Crystal; Symmetry; Case; lab value; Method; Remark; Result
Ag (311) surface; -; 15.9 Å thick; Ag (Fm-3m): mean surface energy = 1.14 J/m² (crystal-vapor); r2SCAN+SOC; doubtful: it includes the strain energy of another functional's geometry; surface energy σ 1.09 J m⁻²
Ni4PdSn; P-1; -; -; r²SCAN; -; density of states within about 0.4 eV of the Fermi energy 1.350 states/eV per atom
KSrSb; P63/mmc; -; -; HISS; -; "theoretical minimum direct energy gap 1.351 eV; direction-averaged hole mass mh (harmonic mean) 0.196 m_e"
Pt7Cu2; P-31m; copper-site silver, 1 of 6 replaced; -; r²SCAN; -; density of states within about 0.4 eV of the Fermi energy 1.018 states/eV per atom
Mg2Ge; P31m; -; -; r²SCAN; -; density of states within about 0.4 eV of the Fermi energy 0.189 states/eV per atom
Sc4C2SbTe (11-20) surface; P-6m2; 5.2 Å thick; -; r2SCAN+SOC; -; density of states within about 0.2 eV of the Fermi energy 0.422 states/eV per atom
LaZrPd6; P4/mmm; neutral Pd vacancy (next to 4 La and 8 Pd), 32-atom cell, from the pure elements; -; r²SCAN; -; formation enthalpy 1.31 eV
B2NP (100) surface; Pmn21; 7.2 Å thick; -; HISS; -; E_vac − E_CBM 3.58 eV
Sc2InAlN4 (110) surface; P4mm; 6.7 Å thick; -; r2SCAN+D3(BJ); -; surface energy σ 1.32 J m⁻²
hcp Fe; P63/mmc; Rh substituting for Fe, 1 in 36; -; SevenNet-0 (machine-learned potential); -; substitutional energy -0.56 eV
GeSiO4; P-421m; (001) surface, 16.8 Å film; -; revTPSS; doubtful: it includes the strain energy of another functional's geometry; surface energy σ 2.58 J m⁻²
SrYPt2P2; P-3m1; -; -; LDA; -; theoretical VBM–CBM gap 0.00 eV
BaIrNiSi2; I-4m2; Pt substituting for Ni, 1 in 5; -; PET-OMat-S (machine-learned potential); -; substitutional energy -0.78 eV
YNb2Ru3; P4/mmm; neutral interstitial niobium, 24-atom supercell, elemental reference states; -; r²SCAN; -; formation enthalpy 5.48 eV
PoSe3 (001) surface; Im-3m; 11.7 Å thick; -; HSE06; doubtful: it includes the strain energy of another functional's geometry; surface energy σ 0.05 J m⁻²
BaHfSe3 (001) surface; Cmcm; 10.4 Å thick; -; PET-MAD-S 1.6 (machine-learned potential); -; surface energy σ 0.42 J m⁻²
RbBaBr3; Pmmn; rubidium-site strontium, 1 of 6 replaced; -; GGA-PBEsol; -; "theoretical maximum gap around the Fermi energy 3.566 eV; theoretical electronic gap between occupied and empty levels 0.160 eV"
Ga4Al3N7; Cm; neutral aluminum-on-gallium antisite (site 4 of 4), supercell size: 28 atoms; -; GGA-PBEsol; -; "theoretical maximum gap around the Fermi energy 2.718 eV; theoretical electronic gap between occupied and empty levels 2.718 eV"
Ba2As; Fm-3m; neutral Ba-on-As antisite, 24-atom cell; -; GGA-PBEsol; -; density of states within about 0.4 eV of the Fermi energy 0.901 states/eV per atom
Y2In4O9; Cm; -; -; TM; doubtful: it includes the strain energy of another functional's geometry; mixing energy relative to Y2O3 and In2O3 in the C2/m structure -2.924 meV/atom
In4GaP4As; Imm2; -; -; MACE-MPA-0 (machine-learned potential); -; enthalpy of formation -0.26 eV atom⁻¹
PdO2F2; P-1; neutral fluorine vacancy (site 2 of 2), supercell size: 30 atoms; -; r²SCAN; -; "total spin moment per cell 1 μB; maximum local spin moment 0.164 μB"
Sc2HfIr3 (110) surface; P4/mmm; 8.8 Å thick; -; vdW-DF-cx; doubtful; density of states within about 0.2 eV of the Fermi energy 0.699 states/eV per atom
Ta11Mo5; Pm; neutral Ta vacancy (site 5 of 8), 32-atom cell; -; r²SCAN; -; largest host-atom relaxation distance 0.136 Å